1. BaSrZn2O2S2 (space group Amm2, no. 38), (0 1 0)-oriented surface, 9.6 Å slab: HSEsol CBM depth below vacuum 2.2 eV